Computed values

Crystal & System & Theory & Remark & Valence band offset (this phase's VBM minus the wurtzite film's, aligned on the anions) [eV] & Lowest unoccupied level with respect to that of the wurtzite film, using the anions for alignment [eV] \\
\hline
layered hexagonal (held flat) GaN with La on 8.33% of the cation sites & clamped to the wurtzite phase's (0001) plane at -3% biaxial strain, one quasi-random Ga44La4N48 cell & HSE06 on r2SCAN+rVV10 geometries & not checked against measurements & 0.12 & -0.61 \\
layered hexagonal (held flat) AlN with Sc on 50% of the cation sites & clamped to the wurtzite phase's (0001) plane at +2% biaxial strain, one quasi-random Al24Sc24N48 cell & HSE06 on r2SCAN+rVV10 geometries & not checked against measurements & 0.39 & -0.19 \\
layered hexagonal (held flat) AlN with Lu on 33.3% of the cation sites & clamped to the wurtzite phase's (0001) plane at +3% biaxial strain, one quasi-random Al32Lu16N48 cell & HSE06 on r2SCAN+rVV10 geometries & not checked against measurements & 1.02 & -0.29 \\
Al0.67Sc0.33N, layered hexagonal, buckling suppressed by constraint, La dopant on 16.7% of cation sites & film constrained in plane to the (0001) net of the wurtzite phase, equibiaxial strain -2%, alloy modeled by one Al24Sc16La8N48 SQS & HSE06 on r2SCAN+rVV10 geometries & not checked against measurements & 0.32 & -0.45 \\
GaN, layered hexagonal, buckling suppressed by constraint, Sc dopant on 33.3% of cation sites & film constrained in plane to the (0001) net of the wurtzite phase, equibiaxial strain -1%, alloy modeled by one Ga32Sc16N48 SQS & HSE06 on r2SCAN+rVV10 geometries & not checked against measurements & 0.83 & 0.31 \\
AlN, layered hexagonal, buckling suppressed by constraint, La dopant on 16.7% of cation sites & film constrained in plane to the (0001) net of the wurtzite phase, equibiaxial strain +2%, alloy modeled by one Al40La8N48 SQS & HSE06 on r2SCAN+rVV10 geometries & not checked against measurements & 0.47 & 0.10 \\